Relaxed structures from a DFT study of an ordered monolayer of the sulfonic acid C6H6O3S (R-SO3H → RSO3* + H*, R = phenyl, H* on a surface anion) on bare rutile GeO2(110)

They can include metastable forms, forms that only their symmetry keeps from distorting, and reference structures, such as a clean host or a free molecule. Many lattices were held, and may come from another functional. Learned potentials proposed many of the starting structures, and made any amorphous part.

A slab (18 C, 32 Ge, 18 H, 73 O and 3 S atoms), relaxed in rev-vdW-DF2 with the first 48 atoms held:
144
Lattice="9.3017 6.7217 0 -3.643 5.0413 0 0 0 36" pbc="T T F"
O 0.502 4.201 1
O 2.828 5.882 1
O 5.153 7.562 1
O 7.479 9.242 1
Ge -0.661 3.361 2.067
Ge 1.665 5.041 2.067
Ge 3.99 6.722 2.067
Ge 6.316 8.402 2.067
O 0.484 1.776 2.162
O 2.809 3.457 2.162
O -1.805 4.944 2.163
O 5.135 5.137 2.162
O 0.52 6.625 2.163
O 7.46 6.818 2.162
O 2.846 8.305 2.163
O 5.171 9.986 2.163
Ge 2.324 1.68 2.459
Ge 4.649 3.361 2.459
Ge 6.975 5.041 2.459
Ge 9.3 6.722 2.459
O 0.502 4.2 3.44
O 2.827 5.881 3.44
O 5.153 7.561 3.44
O 7.478 9.242 3.44
O 2.323 1.68 4.256
O 4.649 3.361 4.256
O 6.974 5.041 4.256
O 9.299 6.722 4.256
Ge 0.501 4.2 5.282
Ge 2.827 5.881 5.282
Ge 5.152 7.561 5.282
Ge 7.478 9.242 5.282
O 0.053 2.372 5.391
O 2.378 4.053 5.391
O -1.375 4.349 5.39
O 4.704 5.733 5.391
O 0.95 6.029 5.39
O 7.029 7.413 5.391
O 3.276 7.71 5.39
O 5.601 9.39 5.39
Ge 1.161 0.84 5.512
Ge 3.486 2.52 5.512
Ge 5.811 4.201 5.512
Ge 8.137 5.881 5.512
O 2.323 1.68 6.677
O 4.649 3.36 6.677
O 6.974 5.041 6.677
O 9.3 6.721 6.677
O -1.824 2.533 7.292
O 0.494 4.206 7.301
O 2.818 5.886 7.289
O 5.148 7.569 7.293
Ge -0.666 3.363 8.532
Ge 1.66 5.043 8.52
Ge 3.975 6.716 8.486
Ge 6.328 8.415 8.486
Ge 2.317 1.687 8.62
O 0.438 1.814 8.563
O 2.785 3.511 8.555
O -1.789 4.9 8.587
Ge 6.97 5.049 8.627
O 5.104 5.185 8.569
O 0.555 6.592 8.579
O 7.426 6.862 8.564
O 2.877 8.271 8.592
O 5.195 9.946 8.591
Ge 4.646 3.366 8.656
Ge 9.293 6.725 8.664
O 5.166 7.556 9.734
O 0.512 4.193 9.76
O 2.848 5.889 9.768
O 7.452 9.22 9.779
O 2.298 1.721 10.466
O 6.954 5.084 10.529
O 4.647 3.398 10.559
O 9.253 6.731 10.574
Ge 5.145 7.576 11.549
O -1.389 4.357 11.616
O 0.024 2.388 11.693
Ge -1.83 2.552 11.729
O 2.363 4.095 11.746
Ge 0.489 4.217 11.677
Ge 2.792 5.912 11.7
O 0.939 6.033 11.654
O 3.308 7.729 11.729
Ge 1.191 0.881 11.782
Ge 3.439 2.514 11.78
Ge 5.831 4.234 11.81
O 4.685 5.791 11.837
Ge 8.097 5.88 11.827
O 5.59 9.362 11.841
O 6.973 7.455 11.88
O 2.325 1.691 12.937
O -0.024 0.034 12.984
O 6.966 5.048 13.017
O 1.041 8.357 12.987
O 0.369 4.196 13.643
O 2.55 5.961 13.643
O -1.694 2.809 13.741
H 4.394 3.857 13.817
H 5.765 11.484 13.943
S -0.415 3.201 14.482
H 6.943 5.311 14.511
O 4.489 7.209 14.463
S 3.598 6.093 14.731
O 0.328 2.057 14.918
H -0.881 6.061 14.882
O 4.235 4.785 14.959
O 5.642 10.743 15.343
O 6.857 5.522 15.54
C -1.014 5.534 15.829
H 2.388 8.487 15.798
C -0.844 4.152 15.911
C 2.665 6.381 16.206
H 5.493 8.186 16.237
S 4.541 10.92 16.28
C 2.225 7.67 16.497
H 2.817 4.321 16.83
H 2.042 2.245 16.92
O 8.001 7.142 16.939
C -1.421 6.212 16.978
H -0.869 2.369 17.13
C -1.022 3.446 17.104
C 2.468 5.32 17.094
C 5.171 8.431 17.249
C 4.691 9.702 17.556
C 1.61 7.909 17.724
H 4.924 3.881 17.969
H 5.558 6.465 18.023
C -1.435 4.145 18.237
C -1.65 5.524 18.169
C 1.851 5.573 18.317
C 5.214 7.473 18.262
C 1.436 6.868 18.637
C 4.31 10.053 18.855
H 1.687 4.752 19.02
H 7.626 6.03 19.068
H -2 6.067 19.051
H -1.61 3.601 19.169
H 0.962 7.063 19.603
C 4.816 7.796 19.559
C 4.381 9.09 19.861
H 4.848 7.036 20.345
H 4.091 9.351 20.881

A slab (18 C, 32 Ge, 18 H, 73 O and 3 S atoms), relaxed in rev-vdW-DF2 with the first 48 atoms held:
144
Lattice="9.3017 6.7217 0 -3.643 5.0413 0 0 0 36" pbc="T T F"
O 0.502 4.201 1
O 2.828 5.882 1
O 5.153 7.562 1
O 7.479 9.242 1
Ge -0.661 3.361 2.067
Ge 1.665 5.041 2.067
Ge 3.99 6.722 2.067
Ge 6.316 8.402 2.067
O 0.484 1.776 2.162
O 2.809 3.457 2.162
O -1.805 4.944 2.163
O 5.135 5.137 2.162
O 0.52 6.625 2.163
O 7.46 6.818 2.162
O 2.846 8.305 2.163
O 5.171 9.986 2.163
Ge 2.324 1.68 2.459
Ge 4.649 3.361 2.459
Ge 6.975 5.041 2.459
Ge 9.3 6.722 2.459
O 0.502 4.2 3.44
O 2.827 5.881 3.44
O 5.153 7.561 3.44
O 7.478 9.242 3.44
O 2.323 1.68 4.256
O 4.649 3.361 4.256
O 6.974 5.041 4.256
O 9.299 6.722 4.256
Ge 0.501 4.2 5.282
Ge 2.827 5.881 5.282
Ge 5.152 7.561 5.282
Ge 7.478 9.242 5.282
O 0.053 2.372 5.391
O 2.378 4.053 5.391
O -1.375 4.349 5.39
O 4.704 5.733 5.391
O 0.95 6.029 5.39
O 7.029 7.413 5.391
O 3.276 7.71 5.39
O 5.601 9.39 5.39
Ge 1.161 0.84 5.512
Ge 3.486 2.52 5.512
Ge 5.811 4.201 5.512
Ge 8.137 5.881 5.512
O 2.323 1.68 6.677
O 4.649 3.36 6.677
O 6.974 5.041 6.677
O 9.3 6.721 6.677
O 0.49 4.203 7.289
O 2.83 5.893 7.294
O 5.148 7.57 7.306
O 7.471 9.246 7.308
Ge -0.667 3.36 8.513
O 2.77 3.498 8.542
Ge 1.666 5.046 8.496
Ge 3.993 6.729 8.533
Ge 6.308 8.399 8.524
Ge 2.324 1.686 8.631
O 0.45 1.816 8.577
Ge 4.645 3.368 8.621
O -1.784 4.904 8.596
O 5.111 5.191 8.563
O 0.545 6.583 8.566
Ge 9.291 6.724 8.623
O 7.428 6.859 8.566
O 2.88 8.273 8.585
O 5.198 9.949 8.593
Ge 6.971 5.046 8.655
O 0.505 4.194 9.747
O 2.826 5.865 9.758
O 5.176 7.573 9.791
O 7.474 9.222 9.785
O 2.319 1.709 10.528
O 4.617 3.398 10.471
O 9.252 6.739 10.527
O 6.967 5.075 10.564
Ge 0.484 4.242 11.64
O -1.392 4.346 11.638
O 3.268 7.722 11.616
Ge 1.15 0.837 11.721
O 0.048 2.402 11.74
Ge -1.822 2.53 11.689
O 4.693 5.762 11.705
Ge 2.812 5.9 11.681
O 0.941 6.033 11.686
Ge 5.122 7.575 11.728
Ge 3.511 2.57 11.775
O 2.333 4.08 11.77
Ge 5.763 4.183 11.8
Ge 8.124 5.893 11.803
O 7.002 7.456 11.888
O 5.62 9.384 11.856
O 4.634 3.352 12.943
O 0.007 0.024 12.961
O 6.958 5.048 12.985
O -1.302 6.665 12.966
O 0.335 4.36 13.642
O 2.838 5.997 13.631
H 1.815 2.05 13.726
O 4.794 7.521 13.772
O -1.564 2.787 13.861
H 3.488 9.952 14.013
H 5.757 11.587 14.088
S -0.292 3.273 14.48
S 4.043 6.403 14.475
O 0.679 2.219 14.763
O 4.883 5.313 14.868
H 1.624 7.972 14.91
H -0.853 6.011 15.259
O 5.822 11.34 15.349
O 3.9 9.859 15.431
C 3.257 6.994 15.945
C 2.063 7.708 15.874
C -0.592 4.024 16.048
S 8.153 6.02 16.026
O 7.293 7.186 16.113
C -0.836 5.39 16.151
H 4.171 3.633 17.021
H -0.279 2.139 17.05
C 1.449 8.088 17.065
H 5.702 8.65 17.142
C -0.493 3.2 17.173
H 4.769 6.059 17.172
C 3.832 6.62 17.163
C -1.04 5.937 17.416
H 2.387 1.962 17.507
C 4.952 10.606 17.686
C 5.486 9.347 17.956
C 3.183 6.98 18.343
C 1.999 7.721 18.295
C -0.67 3.77 18.432
H 7.918 7.453 18.457
C -0.958 5.132 18.553
C 8.34 6.48 18.709
H 1.501 8.008 19.224
H -0.593 3.144 19.323
H 3.613 6.692 19.305
C 5.722 8.994 19.286
H -1.113 5.569 19.542
H 6.099 7.996 19.519
C 4.963 11.167 20.032
C 5.464 9.895 20.321
H 8.406 6.837 20.838
H 5.649 9.604 21.358

A slab (18 C, 32 Ge, 18 H, 73 O and 3 S atoms), relaxed in rev-vdW-DF2 with the first 48 atoms held:
144
Lattice="-9.6114 8.4022 0 -4.6508 -3.3609 0 0 0 36" pbc="T T F"
O -6.474 -0.84 1
O -4.149 0.84 1
O -10.117 4.201 1
O -7.792 5.882 1
Ge -5.311 0 2.067
Ge -2.986 1.681 2.067
Ge -11.28 3.361 2.067
Ge -8.954 5.041 2.067
O -4.167 -1.585 2.162
O -1.841 0.096 2.162
O -6.456 1.584 2.163
O -10.135 1.776 2.162
O -4.131 3.264 2.163
O -7.81 3.457 2.162
O -12.424 4.944 2.163
O -10.099 6.625 2.163
Ge -2.327 -1.681 2.459
Ge -0.002 0 2.459
Ge -8.296 1.68 2.459
Ge -5.97 3.361 2.459
O -6.474 -0.841 3.44
O -4.149 0.84 3.44
O -10.117 4.2 3.44
O -7.792 5.881 3.44
O -2.328 -1.681 4.256
O -0.002 0 4.256
O -8.296 1.68 4.256
O -5.971 3.361 4.256
Ge -6.475 -0.841 5.282
Ge -4.149 0.84 5.282
Ge -10.118 4.201 5.282
Ge -7.792 5.881 5.282
O -4.598 -0.989 5.391
O -2.272 0.692 5.391
O -6.026 0.988 5.39
O -10.566 2.372 5.391
O -3.701 2.668 5.39
O -8.241 4.053 5.391
O -11.995 4.349 5.39
O -9.669 6.029 5.39
Ge -3.49 -2.521 5.512
Ge -1.165 -0.841 5.512
Ge -7.133 2.52 5.512
Ge -4.808 4.201 5.512
O -2.328 -1.681 6.677
O -0.002 -0.001 6.677
O -8.296 1.68 6.677
O -5.971 3.36 6.677
O -6.472 -0.846 7.284
O -4.151 0.848 7.283
O -10.131 4.22 7.313
O -7.805 5.894 7.317
Ge -5.313 0.005 8.493
Ge -2.989 1.687 8.505
O -10.169 1.831 8.546
Ge -11.286 3.362 8.526
O -7.857 3.507 8.548
Ge -8.959 5.044 8.536
Ge -4.657 -3.355 8.634
O -4.191 -1.541 8.569
O -1.876 0.133 8.581
O -6.435 1.547 8.575
Ge -8.304 1.689 8.646
O -4.1 3.23 8.571
Ge -5.979 3.371 8.61
O -12.399 4.907 8.595
O -10.074 6.587 8.606
Ge -2.331 -1.681 8.651
O -6.446 -0.853 9.74
O -4.145 0.821 9.738
O -10.139 4.204 9.795
O -7.788 5.886 9.811
O -4.655 -3.344 10.525
O -8.335 1.737 10.535
O -6.022 3.431 10.458
O -11.949 6.705 10.578
O -3.701 2.693 11.536
Ge -6.49 -0.809 11.647
Ge -4.163 0.891 11.641
O -2.294 0.722 11.697
O -6.015 0.99 11.67
Ge -10.154 4.235 11.69
Ge -7.806 5.877 11.741
Ge -3.544 -2.508 11.814
O -4.618 -0.93 11.808
Ge -1.173 -0.8 11.791
Ge -7.097 2.547 11.76
O -8.294 4.068 11.77
Ge -4.849 4.193 11.767
O -9.682 6.04 11.756
O -10.591 2.432 11.867
O -12.01 4.341 11.877
O -5.956 3.354 12.916
O -2.342 -1.674 13.031
O -0.056 0.029 12.985
O -8.234 1.592 12.951
O -6.714 -0.733 13.613
O -4.064 1.125 13.639
H -2.791 -1.269 13.847
H -8.411 2.166 13.773
O -10.059 4.444 13.895
O -7.908 5.669 13.859
H -9.51 8.282 14.354
S -2.942 1.723 14.451
S -8.723 4.609 14.552
O -8.066 3.31 14.725
O -3.945 -1.22 15.064
H -5.741 2.207 15.088
O -2.16 0.759 15.17
O -13.911 4.796 15.404
C -3.728 2.766 15.638
C -5.113 2.744 15.797
S -3.745 -2.308 16.014
H -12.143 3.407 16.03
C -8.854 5.116 16.243
H -6.46 0.121 16.343
C -7.541 0.123 16.498
O -12.009 5.886 16.5
H -10.1 3.411 16.711
C -8.065 6.156 16.721
C -5.668 3.447 16.869
H -6.751 3.446 17.001
C -9.547 4.263 17.106
C -4.74 -1.987 17.441
H -1.085 -0.548 17.486
H -3.896 0.003 17.577
C -8.112 0.82 17.559
C -4.847 4.151 17.751
C -4.55 -0.739 18.046
C -0.927 0.406 17.995
C -8.044 6.405 18.095
H -7.471 1.383 18.241
H -12.13 3.901 18.466
C -9.482 4.498 18.477
H -9.944 1.329 18.59
C -8.748 5.58 18.971
C -5.207 -0.461 19.243
C -1.568 0.698 19.202
H -10.007 3.833 19.165
H -2.222 -0.051 19.654
H -5.07 0.513 19.72
C -6.035 -1.426 19.825
H -8.722 5.775 20.046
H -6.544 -1.21 20.767

A slab (18 C, 32 Ge, 18 H, 73 O and 3 S atoms), relaxed in rev-vdW-DF2 with the first 48 atoms held:
144
Lattice="9.3017 6.7217 0 -3.643 5.0413 0 0 0 36" pbc="T T F"
O 0.502 4.201 1
O 2.828 5.882 1
O 5.153 7.562 1
O 7.479 9.242 1
Ge -0.661 3.361 2.067
Ge 1.665 5.041 2.067
Ge 3.99 6.722 2.067
Ge 6.316 8.402 2.067
O 0.484 1.776 2.162
O 2.809 3.457 2.162
O -1.805 4.944 2.163
O 5.135 5.137 2.162
O 0.52 6.625 2.163
O 7.46 6.818 2.162
O 2.846 8.305 2.163
O 5.171 9.986 2.163
Ge 2.324 1.68 2.459
Ge 4.649 3.361 2.459
Ge 6.975 5.041 2.459
Ge 9.3 6.722 2.459
O 0.502 4.2 3.44
O 2.827 5.881 3.44
O 5.153 7.561 3.44
O 7.478 9.242 3.44
O 2.323 1.68 4.256
O 4.649 3.361 4.256
O 6.974 5.041 4.256
O 9.299 6.722 4.256
Ge 0.501 4.2 5.282
Ge 2.827 5.881 5.282
Ge 5.152 7.561 5.282
Ge 7.478 9.242 5.282
O 0.053 2.372 5.391
O 2.378 4.053 5.391
O -1.375 4.349 5.39
O 4.704 5.733 5.391
O 0.95 6.029 5.39
O 7.029 7.413 5.391
O 3.276 7.71 5.39
O 5.601 9.39 5.39
Ge 1.161 0.84 5.512
Ge 3.486 2.52 5.512
Ge 5.811 4.201 5.512
Ge 8.137 5.881 5.512
O 2.323 1.68 6.677
O 4.649 3.36 6.677
O 6.974 5.041 6.677
O 9.3 6.721 6.677
O -1.825 2.523 7.306
O 0.498 4.2 7.309
O 2.819 5.879 7.293
O 5.158 7.567 7.296
Ge -0.667 3.355 8.523
Ge 1.661 5.039 8.515
Ge 3.991 6.725 8.501
Ge 6.32 8.405 8.534
Ge 2.317 1.679 8.621
O 0.454 1.815 8.576
Ge 4.651 3.364 8.63
O 2.776 3.494 8.584
O -1.775 4.906 8.583
Ge 6.973 5.043 8.622
O 5.097 5.178 8.555
O 0.542 6.583 8.594
Ge 9.299 6.72 8.65
O 7.437 6.867 8.571
O 2.869 8.26 8.56
O 5.207 9.949 8.575
O -1.805 2.537 9.791
O 0.495 4.183 9.785
O 2.827 5.874 9.755
O 5.142 7.556 9.762
O 2.289 1.677 10.529
O 4.651 3.376 10.53
O 6.965 5.048 10.473
O 0.006 0.006 10.554
O 7.017 7.425 11.647
O 2.374 4.065 11.736
Ge 0.507 4.197 11.683
Ge 2.815 5.909 11.655
O 0.939 6.012 11.669
Ge -0.16 7.549 11.721
Ge 5.141 7.574 11.685
O 3.268 7.704 11.703
Ge 7.464 9.227 11.733
O 5.611 9.399 11.676
Ge 1.148 0.83 11.793
Ge 5.844 4.245 11.775
O 4.666 5.754 11.763
Ge 8.093 5.866 11.803
O 0.038 2.401 11.871
O -1.349 4.323 11.876
O 6.955 5.045 12.944
O 2.321 1.699 12.96
O 1.025 8.342 12.965
O 5.66 11.75 12.982
O 5.191 7.638 13.632
H 4.147 3.722 13.731
O 2.707 5.983 13.656
O 7.29 8.952 13.784
O 0.789 4.443 13.901
H -0.089 0.275 14.019
H -1.244 6.386 13.999
S 2.066 4.912 14.513
S 5.995 8.606 14.497
O 3.02 3.841 14.796
H 6.794 5.82 14.822
O 5.278 9.768 14.933
O -1.312 5.849 15.239
H 1.239 7.583 15.167
O -0.119 0.786 15.314
C 6.558 6.246 15.798
C 6.235 7.594 15.936
S 1.121 1.074 16.071
C 1.802 5.716 16.068
C 1.389 7.043 16.095
O 1.081 2.384 16.69
H -0.515 4.123 16.809
H 3.191 9.432 16.836
C 6.555 5.441 16.934
H 2.386 3.969 17.191
C 2.078 5.009 17.241
C 5.897 8.153 17.171
H 5.638 9.21 17.245
C 1.195 7.663 17.327
H 4.51 3.66 17.352
C -2.399 4.98 17.427
C -1.271 4.182 17.591
C 6.187 5.969 18.174
H 8.651 7.326 18.233
C 5.863 7.322 18.293
C -3.41 5.025 18.394
C 1.892 5.646 18.466
C 1.439 6.966 18.511
C -1.125 3.456 18.776
H -0.23 2.846 18.911
H 6.161 5.321 19.055
H 5.581 7.743 19.26
H 2.088 5.097 19.39
H 1.28 7.457 19.475
C 6.038 11.001 19.561
C -2.109 3.513 19.763
H 5.254 11.029 20.322
H -1.985 2.949 20.691

A slab (12 C, 24 Ge, 12 H, 54 O and 2 S atoms), relaxed in rev-vdW-DF2 with the first 36 atoms held:
104
Lattice="-8.2938 1.6804 0 1.3176 -6.7217 0 0 0 36" pbc="T T F"
O -0.506 -4.201 1
O -6.474 -0.84 1
O -4.149 0.84 1
Ge -1.668 -5.041 2.067
Ge 0.657 -3.361 2.067
Ge -5.311 0 2.067
O -5.138 -5.138 2.163
O -2.813 -3.458 2.163
O -6.492 -3.265 2.162
O -0.488 -1.777 2.163
O -4.167 -1.585 2.162
O -1.841 0.096 2.162
Ge -4.652 -3.361 2.459
Ge -2.327 -1.681 2.459
Ge -0.002 0 2.459
O -0.506 -4.202 3.44
O -6.474 -0.841 3.44
O -4.149 0.84 3.44
O -4.653 -3.361 4.256
O -2.328 -1.681 4.256
O -0.002 0 4.256
Ge -0.506 -4.202 5.282
Ge -6.475 -0.841 5.282
Ge -4.149 0.84 5.282
O -0.955 -6.03 5.391
O -2.383 -4.053 5.39
O -6.923 -2.669 5.391
O -0.058 -2.373 5.39
O -4.598 -0.989 5.391
O -6.026 0.988 5.39
Ge -5.816 -4.201 5.512
Ge -3.49 -2.521 5.512
Ge -1.165 -0.841 5.512
O -4.653 -3.361 6.677
O -2.328 -1.681 6.677
O -0.002 -0.001 6.677
O -0.499 -4.207 7.305
O -6.473 -0.855 7.296
O -4.139 0.834 7.296
Ge -1.658 -5.038 8.529
Ge 0.649 -3.367 8.529
O -0.449 -1.817 8.548
Ge -5.307 -0.009 8.496
O -5.108 -5.185 8.579
O -2.785 -3.507 8.552
Ge -4.646 -3.369 8.633
O -6.517 -3.233 8.606
Ge -2.32 -1.688 8.618
O -4.196 -1.551 8.579
Ge -0.001 -0.008 8.64
O -1.865 0.137 8.582
O -2.834 -5.876 9.754
O -0.51 -4.189 9.799
O -6.484 -0.834 9.756
O -4.617 -3.39 10.544
O -2.278 -1.732 10.476
O -0.002 -0.039 10.555
O -4.586 -1.015 11.584
Ge -6.441 -0.88 11.649
Ge -4.115 0.79 11.644
O -0.942 -6.034 11.72
Ge -5.802 -4.224 11.733
O -6.904 -2.688 11.742
O -6.005 0.961 11.745
Ge -0.5 -4.211 11.782
O -2.38 -4.118 11.79
Ge -3.425 -2.521 11.772
O 0.005 -2.4 11.802
Ge -1.193 -0.893 11.804
O -2.33 -1.701 12.948
O 1.294 -6.691 13.007
O -4.671 -3.323 13
O -0.428 -4.303 13.702
O -6.187 -0.891 13.685
O -4.183 0.574 13.661
H -4.308 -3.83 13.774
H -7.942 1.239 13.798
S -5.425 0.189 14.414
O -4.964 -5.395 14.731
S -0.976 -3.59 14.947
O -2.412 -3.746 15.087
H -6.639 -3.099 15.12
O -0.451 -2.238 15.081
H -2.92 -1.076 15.138
C -4.86 -0.5 15.925
C -3.578 -1.043 16.009
C -7.166 -3.303 16.054
C -0.195 -4.565 16.215
H -6.742 -0.033 16.892
H -5.499 -4.295 16.979
C -5.739 -0.446 17.015
C -6.534 -3.971 17.102
C -3.162 -1.538 17.246
H -2.154 -1.946 17.336
C -0.897 -4.807 17.398
H -1.942 -4.501 17.482
C -5.3 -0.95 18.236
C 1.075 -5.888 18.297
C -4.014 -1.49 18.35
C -0.25 -5.469 18.444
H -6.718 -4.728 19.118
H -5.971 -0.933 19.098
H -3.675 -1.878 19.314
H -0.792 -5.674 19.369

A slab (12 C, 24 Ge, 12 H, 54 O and 2 S atoms), relaxed in rev-vdW-DF2 with the first 36 atoms held:
104
Lattice="6.9763 5.0413 0 -3.643 5.0413 0 0 0 36" pbc="T T F"
O 0.502 4.201 1
O 2.828 5.882 1
O 5.153 7.562 1
Ge -0.66 3.361 2.067
Ge 1.665 5.041 2.067
Ge 3.99 6.722 2.067
O 0.484 1.776 2.162
O 2.809 3.457 2.162
O -1.805 4.944 2.163
O 5.135 5.137 2.162
O 0.52 6.625 2.163
O 2.846 8.305 2.163
Ge 2.324 1.68 2.459
Ge 4.649 3.361 2.459
Ge 6.975 5.041 2.459
O 0.502 4.2 3.44
O 2.827 5.881 3.44
O 5.153 7.561 3.44
O 2.323 1.68 4.256
O 4.649 3.361 4.256
O 6.974 5.041 4.256
Ge 0.502 4.2 5.282
Ge 2.827 5.881 5.282
Ge 5.152 7.561 5.282
O 0.053 2.372 5.391
O 2.378 4.053 5.391
O -1.375 4.349 5.39
O 4.704 5.733 5.391
O 0.95 6.029 5.39
O 3.276 7.71 5.39
Ge 1.161 0.84 5.512
Ge 3.486 2.52 5.512
Ge 5.811 4.201 5.512
O 2.323 1.68 6.677
O 4.649 3.36 6.677
O 6.974 5.041 6.677
O -1.815 2.516 7.298
O 0.506 4.193 7.304
O 2.829 5.872 7.296
Ge -0.65 3.364 8.533
Ge 1.656 5.031 8.528
Ge 3.994 6.718 8.495
O 0.453 1.813 8.578
O 2.783 3.497 8.578
O -1.776 4.896 8.553
Ge -3.636 5.039 8.632
O 5.111 5.171 8.599
O 0.556 6.582 8.551
Ge -1.316 6.715 8.625
O 2.876 8.264 8.585
Ge 1.005 8.393 8.631
O 0.496 4.207 9.801
O 2.823 5.888 9.752
O 5.149 7.567 9.76
O -3.6 5.03 10.544
O -1.298 6.683 10.483
O 1.002 8.354 10.539
O 4.72 5.701 11.61
Ge 2.851 5.844 11.635
O 0.051 2.365 11.746
Ge -1.793 2.482 11.652
O 2.389 4.056 11.73
O 3.298 7.678 11.732
Ge 2.183 9.216 11.703
Ge 0.509 4.195 11.801
O -1.373 4.292 11.807
Ge -2.428 5.891 11.806
O 1.001 6.013 11.786
Ge -0.196 7.51 11.794
O 4.636 3.391 12.991
O 6.925 5.06 12.994
O -1.317 6.711 12.959
O 0.607 4.15 13.724
O 3.075 5.864 13.674
O 5.114 7.285 13.678
H 1.364 7.905 13.748
H 3.583 9.576 13.786
S 3.859 6.904 14.423
O 3.07 8.08 14.77
S 0.075 4.927 14.938
O 0.58 6.289 15.012
O -1.362 4.753 15.094
H 1.098 2.169 15.172
H 3.898 4.121 15.227
C 4.386 6.119 15.902
C 4.326 4.73 16.022
C 1.184 2.677 16.135
C 0.843 4.023 16.267
H -2.073 2.987 16.783
C 4.873 6.945 16.921
C 4.808 4.148 17.194
H -1.723 5.98 17.152
C 1.667 1.995 17.255
H 1.144 8.102 17.288
C 0.997 4.699 17.484
H 0.747 5.76 17.55
C 5.334 6.343 18.09
C 5.311 4.95 18.22
C 1.815 2.653 18.477
C 1.487 4.007 18.59
H -1.243 1.924 18.892
H 5.691 4.486 19.134
H 2.198 2.109 19.346
H 1.623 4.531 19.54

A slab (12 C, 24 Ge, 12 H, 54 O and 2 S atoms), relaxed in rev-vdW-DF2 with the first 36 atoms held:
104
Lattice="6.9763 5.0413 0 -3.643 5.0413 0 0 0 36" pbc="T T F"
O 0.502 4.201 1
O 2.828 5.882 1
O 5.153 7.562 1
Ge -0.66 3.361 2.067
Ge 1.665 5.041 2.067
Ge 3.99 6.722 2.067
O 0.484 1.776 2.162
O 2.809 3.457 2.162
O -1.805 4.944 2.163
O 5.135 5.137 2.162
O 0.52 6.625 2.163
O 2.846 8.305 2.163
Ge 2.324 1.68 2.459
Ge 4.649 3.361 2.459
Ge 6.975 5.041 2.459
O 0.502 4.2 3.44
O 2.827 5.881 3.44
O 5.153 7.561 3.44
O 2.323 1.68 4.256
O 4.649 3.361 4.256
O 6.974 5.041 4.256
Ge 0.502 4.2 5.282
Ge 2.827 5.881 5.282
Ge 5.152 7.561 5.282
O 0.053 2.372 5.391
O 2.378 4.053 5.391
O -1.375 4.349 5.39
O 4.704 5.733 5.391
O 0.95 6.029 5.39
O 3.276 7.71 5.39
Ge 1.161 0.84 5.512
Ge 3.486 2.52 5.512
Ge 5.811 4.201 5.512
O 2.323 1.68 6.677
O 4.649 3.36 6.677
O 6.974 5.041 6.677
O -1.816 2.522 7.302
O 0.499 4.195 7.305
O 2.827 5.877 7.294
Ge -0.652 3.366 8.544
Ge 1.653 5.031 8.52
Ge 3.993 6.723 8.492
Ge 0.002 0.001 8.635
Ge 2.324 1.679 8.625
O 0.45 1.815 8.572
O 2.784 3.501 8.568
O -1.779 4.899 8.568
O 5.105 5.174 8.597
O 0.553 6.583 8.557
O 2.874 8.266 8.584
Ge 1.003 8.395 8.628
O 2.822 5.889 9.746
O 0.51 4.204 9.803
O 5.142 7.562 9.77
O -3.632 5.043 10.544
O -1.316 6.71 10.482
O 0.99 8.363 10.539
Ge 2.823 5.889 11.611
O 0.039 2.366 11.732
Ge -1.814 2.517 11.673
Ge 5.781 4.205 11.715
O 4.676 5.735 11.68
O 3.262 7.705 11.728
O 2.406 4.085 11.778
Ge 0.524 4.177 11.808
O -1.362 4.317 11.773
Ge -2.447 5.89 11.804
O 0.991 6.009 11.785
Ge -0.2 7.498 11.793
O 6.882 5.075 12.978
O -1.326 6.693 12.954
O 0.994 8.366 13.001
H 4.072 3.738 13.719
O 0.539 4.241 13.726
O 5.145 7.483 13.653
H 3.425 9.573 13.812
O 3.131 6.08 13.888
S 3.946 7.146 14.516
O 2.682 3.593 14.85
S 1.227 3.592 14.937
O 3.218 8.368 14.86
O 0.615 2.327 15.283
H -1.013 5.485 15.271
H 4.74 4.48 15.486
C 4.639 6.573 16.037
C 0.797 4.753 16.219
C 4.97 5.235 16.231
C -0.39 5.486 16.168
H -2.315 3.549 16.822
C 4.915 7.546 17.003
H 1.954 1.773 17.241
H 2.575 4.243 17.339
C 1.64 4.806 17.334
C -0.752 6.256 17.277
C 5.581 4.859 17.427
H 2.189 8.849 17.587
C -1.439 2.118 18.188
C 1.278 5.598 18.425
C 5.869 5.818 18.401
C 0.075 6.311 18.402
H -1.202 2.875 18.939
H 6.359 5.519 19.33
H 1.939 5.654 19.293
H -0.214 6.922 19.26

A slab (6 C, 16 Ge, 6 H, 35 O and 1 S atoms), relaxed in rev-vdW-DF2 with the first 24 atoms held:
64
Lattice="-5.9684 3.3609 0 -4.6508 -3.3609 0 0 0 36" pbc="T T F"
O -6.474 -0.84 1
O -4.149 0.84 1
Ge -5.311 0 2.067
Ge -2.986 1.681 2.067
O -4.167 -1.585 2.162
O -8.781 -0.097 2.163
O -1.841 0.096 2.162
O -6.456 1.584 2.163
Ge -2.327 -1.681 2.459
Ge -0.002 0 2.459
O -6.474 -0.841 3.44
O -4.149 0.84 3.44
O -2.328 -1.681 4.256
O -0.002 0 4.256
Ge -6.475 -0.841 5.282
Ge -4.149 0.84 5.282
O -4.598 -0.989 5.391
O -8.351 -0.693 5.39
O -2.272 0.692 5.391
O -6.026 0.988 5.39
Ge -3.49 -2.521 5.512
Ge -1.165 -0.841 5.512
O -2.328 -1.681 6.677
O -0.002 -0.001 6.677
O -6.477 -0.836 7.295
O -4.143 0.829 7.295
Ge -5.312 -0.004 8.513
Ge -2.985 1.679 8.502
O -4.203 -1.548 8.579
O -8.759 -0.145 8.57
O -1.863 0.138 8.58
O -6.417 1.543 8.572
Ge -8.294 1.676 8.621
Ge -5.969 3.358 8.659
O -6.492 -0.837 9.764
O -4.135 0.838 9.759
O -8.288 1.663 10.482
O -5.964 3.348 10.579
O -4.61 -1.006 11.663
Ge -6.474 -0.833 11.671
Ge -4.128 0.801 11.651
O -5.994 0.98 11.699
O -8.342 -0.743 11.806
O -2.269 0.715 11.778
Ge -9.415 0.845 11.798
Ge -7.172 2.487 11.788
O -4.694 -3.331 13.042
O -8.291 1.665 12.956
O -6.333 -0.699 13.706
O -4.21 0.649 13.692
H -5.732 2.857 13.826
S -5.4 0.187 14.49
H -2.699 -0.68 15.143
O -6.064 1.316 15.116
C -4.771 -0.912 15.721
C -3.402 -1.156 15.826
H -6.778 -1.373 16.404
C -5.709 -1.56 16.535
C -2.965 -2.074 16.785
H -7.864 1.081 16.86
C -5.254 -2.471 17.483
C -3.883 -2.726 17.608
H -1.322 0.364 18.115
H -9.502 -0.09 18.347
